Calculated properties

Task: estimate the rMS-RPBEl result for the (100) surface plane of CrCoAs₂ (space group #31) (6.9 Å thick film).
Answer: calculated band gap 0.0 eV

Q: What does HISS give for RhZnSn (space group F-43m)?
A: The calculated band gap is 0.0 eV.

Task: estimate the DFT-LDA result for the (010) surface plane of CuAu₈Ge₂ (space group #12) (10.6 Å thick film).
Answer: calculated band gap 0.0 eV

Task: estimate the r2SCAN meta-GGA result for the (010) surface of GaAl3N2P2 (space group Cm) (3.5 Å film).
Answer: calculated band gap 2.9 eV

Q: What does HSE06 hybrid DFT give for the (112̄0) surface plane of ZnPtBa (space group #187) (4.4 Å thick film)?
A: The calculated band gap is 0.0 eV.

Q: What does PBE0 give for MoHfO₅ (space group #6)?
A: The calculated band gap is 2.8 eV.

Task: estimate the HSEsol result for the (101̄1) surface plane of YMg₂As₂ (space group #164) (13.1 Å thick film).
Answer: calculated band gap 0.0 eV

Task: estimate the HSE12 result for the (110) surface plane of Cu₃Ag (space group #123) (3.8 Å thick film).
Answer: calculated band gap 0.0 eV

Task: estimate the HISS result for Ti5NiGa4 (space group P4/mmm).
Answer: calculated band gap 0.0 eV

Task: estimate the DFT (PBEsol) result for the (010) surface plane of ferrous pyrophosphate (Fe₂P₂O₇) (space group #14) (9.8 Å thick film) (remark: doubtful: the gap is so narrow that the bands may be crossed or inverted).
Answer: calculated band gap 0.1 eV

Task: estimate the HISS result for a (100) film of Ti6RuFe (about 11 Å thick ({110} on the underlying tetragonal axes)).
Answer: calculated band gap 0.0 eV

Task: estimate the HSE06+D3 result for ordered W₀.₅Mo₀.₅S₀.₅Se₁.₅ (space group #26).
Answer: calculated band gap 1.5 eV

Task: estimate the DFT-LDA result for an ultrathin sheet of Cu₂TeCl₆ (space group #148) (1 monolayer).
Answer: calculated band gap 1.7 eV

Q: What does sX-LDA give for Sn₃TeSe₈ (space group #166) (remark: doubtful: the gap is so narrow that the bands may be crossed or inverted)?
A: The calculated band gap is 0.1 eV.

Q: What does r2SCAN meta-GGA give for dicobalt germanide (Co₂Ge) (space group #129)?
A: The calculated band gap is 0.0 eV.
Experimentally, Co2Ge (hexagonal, P63/mmc) has a band gap of 0 eV (metallic, no gap).

Q: What does r2SCAN meta-GGA give for the (101) surface plane of W₃B₂ (space group #127) (5.6 Å thick film)?
A: The calculated band gap is 0.0 eV.

Q: What does HSE06 hybrid DFT give for the (010) surface plane of ordered Mg₀.₅Hg₀.₅S (space group #8) (9.4 Å thick film) (remark: doubtful: the cell's symmetry or starting geometry may have kept it from a lower structure)?
A: The calculated band gap is 2.3 eV.

Q: What does DFT (PBEsol) give for the (100) surface plane of In₂AuBaSi (space group #107) (9.2 Å thick film)?
A: The calculated band gap is 0.0 eV.

Task: estimate the evGW0@r2SCAN result for Al₂Ga₂Ag₃CuTe₈ (space group #5).
Answer: calculated band gap 1.0 eV

Q: What does HSE06 hybrid DFT give for the (110) surface plane of NiRhMg₄ (space group #123) (8.8 Å thick film)?
A: The calculated band gap is 0.0 eV.

Task: estimate the HSEsol result for TaNi2AlGe2 (space group I4mm).
Answer: calculated band gap 0.0 eV

Task: estimate the HSE06 hybrid DFT result for Zn4Cd2SnO8 (space group I4/mmm).
Answer: calculated band gap 1.5 eV

Q: What does DFT (PBEsol) give for Sc4BBr3Cl2 (space group C2/m)?
A: The calculated band gap is 0.0 eV.

Q: What does HSE06 hybrid DFT give for InNbTa (space group #107)?
A: The calculated band gap is 0.0 eV.